Simulation summary

formula	space group	system	functional	remark	result	experiment
MgVAsO6	Cm	-	DFT (PBEsol)	-	average high-frequency dielectric constant 3.756; directionally averaged long-wavelength refractive index 1.938	-
Al4MgZnO8	F-43m	-	DFT (PBE)	-	CBM effective mass 0.35 m0	-
defect chalcopyrite HgGa2Se4	I-4	-	HSE06@PBE	-	computed largest spacing between adjacent energy levels near the Fermi level 1.759 eV; computed energy separation between the highest filled and lowest empty states 1.759 eV	band gap 1.95 eV (defect chalcopyrite, 298 K)
ZnGeN2	R-3m	-	DFT (PBEsol)	-	computed smallest direct gap 1.023 eV	ZnGeN2 (orthorhombic, Pna21): band gap 3.3 eV (direct)
LuCu5	F-43m	zinc incorporated on the copper sublattice (Zn_Cu) (16-fold site), 1-in-20 replacement	MACE-MPA-0 (machine-learned potential)	-	ΔE_sub -0.3 eV	-
Ni3Sn2Sb2	C2/m	-	DFT (r2SCAN)	-	DOS within ~0.2 eV of EF 0.370 states/eV per atom	-
GeCrTe3	R-3	-	PET-OMat-S (machine-learned potential)	doubtful: it includes the strain energy of another functional's geometry	formation energy -0.1 eV atom⁻¹	-
Sn2Si3C2Ge3	Cm	-	DFT-LDA	-	lattice parameter a 6.410 Å; b lattice parameter 3.701 Å; c-axis length 15.76 Å	-
In4As3P	P-43m	neutral oxygen interstitial (O_i), 32-atom supercell	DFT (PBE)	-	displacement d_max of the most displaced host atom 0.599 Å	-
Mg3SSeTe(11-20) surface	P3m1	film thickness 4.3 Å	PBE0@PBE	-	conduction band minimum below the vacuum level 2.6 eV	-
SrPd2As2	I4/mmm	(100) surface, 6.5 Å film	DFT-LDA	-	computed energy band gap 0.0 eV	bulk SrPd2As2 (ThCr2Si2 type, collapsed tetragonal, I4/mmm): band gap 0 eV (a metal, no gap)
Hf3Se5Te	Cm	sheet, 1 ML	PBE+D3(BJ)	-	conduction band minimum below the vacuum level 4.9 eV	-